Simulation summary

According to scalar-relativistic MP2, an isolated neutral Si–Lu atom pair (lowest state found, referenced to the free atoms) (remark: not checked against measurements) has a potential energy of interaction with the atoms 1.1 Å apart of 74.99 eV, a potential energy of interaction with the atoms 1.2 Å apart of 47.83 eV, a potential energy of interaction with the atoms 1.3 Å apart of 30.62 eV, a potential energy of interaction with the atoms 1.4 Å apart of 19.64 eV, a potential energy of interaction with the atoms 1.5 Å apart of 12.52 eV and a potential energy of interaction with the atoms 1.6 Å apart of 7.789 eV.
At the scalar-relativistic MP2 level, an isolated neutral Ba–Pb atom pair (lowest state found, referenced to the free atoms) (remark: not checked against measurements) shows a potential energy of interaction with the atoms 0.45 Å apart of 6717.9 eV, a potential energy of interaction with the atoms 0.5 Å apart of 4892.1 eV, a potential energy of interaction with the atoms 0.6 Å apart of 2719.3 eV, a potential energy of interaction with the atoms 0.8 Å apart of 978.5 eV, a potential energy of interaction with the atoms 0.9 Å apart of 617.5 eV and a potential energy of interaction with the atoms 1 Å apart of 394.4 eV.
At the scalar-relativistic PBE0 level, an isolated neutral Se–Te atom pair (lowest state found, referenced to the free atoms) (remark: not checked against measurements) shows a potential energy of interaction with the atoms 0.3 Å apart of 10452.5 eV, a potential energy of interaction with the atoms 0.35 Å apart of 7103.6 eV, a potential energy of interaction with the atoms 0.4 Å apart of 4991.8 eV, a potential energy of interaction with the atoms 0.45 Å apart of 3513.6 eV, a potential energy of interaction with the atoms 0.5 Å apart of 2549.1 eV and a potential energy of interaction with the atoms 0.6 Å apart of 1448.3 eV.
According to scalar-relativistic r²SCAN, an isolated neutral Pd–La atom pair (lowest state found, referenced to the free atoms) (remark: not checked against measurements; r2SCAN's free La atom has a configuration that isn't the lowest in CCSD(T)) has a potential energy of interaction with the atoms 1.1 Å apart of 158.9 eV, a potential energy of interaction with the atoms 1.2 Å apart of 96.93 eV, a potential energy of interaction with the atoms 1.3 Å apart of 58.98 eV, a potential energy of interaction with the atoms 1.4 Å apart of 35.37 eV, a potential energy of interaction with the atoms 1.5 Å apart of 20.46 eV and a potential energy of interaction with the atoms 1.6 Å apart of 10.98 eV.
At the scalar-relativistic MP2 level, an isolated pair of neutral Na and Hf atoms (lowest electronic state found, relative to the separate atoms) (remark: not checked against measurements; lacks spin-orbit coupling, which matters here) shows a potential energy of interaction with the atoms 0.9 Å apart of 137.5 eV, a potential energy of interaction with the atoms 1 Å apart of 91.02 eV, a potential energy of interaction with the atoms 1.1 Å apart of 61.18 eV, a potential energy of interaction with the atoms 1.2 Å apart of 41.55 eV, a potential energy of interaction with the atoms 1.3 Å apart of 28.36 eV and a potential energy of interaction with the atoms 1.4 Å apart of 19.30 eV.
At the scalar-relativistic MP2 level, an isolated neutral Cl–Ti atom pair (lowest state found, referenced to the free atoms) (remark: not checked against measurements) shows a potential energy of interaction with the atoms 0.2 Å apart of 7288.3 eV, a potential energy of interaction with the atoms 0.25 Å apart of 4691.2 eV, a potential energy of interaction with the atoms 0.3 Å apart of 3110.0 eV, a potential energy of interaction with the atoms 0.35 Å apart of 2120.8 eV, a potential energy of interaction with the atoms 0.4 Å apart of 1501.7 eV and a potential energy of interaction with the atoms 0.45 Å apart of 1098.4 eV.
According to scalar-relativistic MP2, an isolated neutral Si–Ca atom pair (lowest state found, referenced to the free atoms) (remark: not checked against measurements) has a potential energy of interaction with the atoms 1.6 Å apart of 7.478 eV, a potential energy of interaction with the atoms 1.8 Å apart of 3.870 eV, a potential energy of interaction with the atoms 2 Å apart of 2.048 eV, a potential energy of interaction with the atoms 2.2 Å apart of 0.305 eV and a potential energy of interaction with the atoms 2.4 Å apart of -0.730 eV.
According to scalar-relativistic PBE0, an isolated neutral Sb–Ir atom pair (lowest state found, referenced to the free atoms) (remark: not checked against measurements; lacks spin-orbit coupling, which matters here) has a potential energy of interaction with the atoms 1.1 Å apart of 199.6 eV, a potential energy of interaction with the atoms 1.2 Å apart of 128.7 eV, a potential energy of interaction with the atoms 1.3 Å apart of 83.19 eV, a potential energy of interaction with the atoms 1.4 Å apart of 52.68 eV, a potential energy of interaction with the atoms 1.5 Å apart of 32.13 eV and a potential energy of interaction with the atoms 1.6 Å apart of 18.74 eV.
At the scalar-relativistic r²SCAN level, an isolated neutral Na–Cd atom pair (lowest state found, referenced to the free atoms) (remark: not checked against measurements) shows a potential energy of interaction with the atoms 1.1 Å apart of 61.84 eV, a potential energy of interaction with the atoms 1.2 Å apart of 40.05 eV, a potential energy of interaction with the atoms 1.3 Å apart of 26.42 eV, a potential energy of interaction with the atoms 1.4 Å apart of 17.84 eV, a potential energy of interaction with the atoms 1.5 Å apart of 12.34 eV and a potential energy of interaction with the atoms 1.6 Å apart of 8.665 eV.
At the scalar-relativistic ωB97M-V level, an isolated neutral Ru–Pb atom pair (lowest state found, referenced to the free atoms) (remark: not checked against measurements; lacks spin-orbit coupling, which matters here) shows a potential energy of interaction with the atoms 1.8 Å apart of 7.961 eV, a potential energy of interaction with the atoms 2 Å apart of 1.477 eV, a potential energy of interaction with the atoms 2.2 Å apart of -1.021 eV and a potential energy of interaction with the atoms 2.4 Å apart of -1.849 eV.
At the scalar-relativistic LDA level, an isolated pair of neutral K and Re atoms (lowest electronic state found, relative to the separate atoms) (remark: not checked against measurements; lacks spin-orbit coupling, which matters here) shows a potential energy of interaction with the atoms 2.8 Å apart of -0.809 eV.
At the scalar-relativistic MP2 level, an isolated pair of neutral In and W atoms (lowest electronic state found, relative to the separate atoms) (remark: not checked against measurements; lacks spin-orbit coupling, which matters here) shows a potential energy of interaction with the atoms 1.1 Å apart of 174.8 eV, a potential energy of interaction with the atoms 1.2 Å apart of 114.8 eV, a potential energy of interaction with the atoms 1.3 Å apart of 76.17 eV, a potential energy of interaction with the atoms 1.4 Å apart of 50.61 eV, a potential energy of interaction with the atoms 1.5 Å apart of 33.43 eV and a potential energy of interaction with the atoms 1.6 Å apart of 22.03 eV.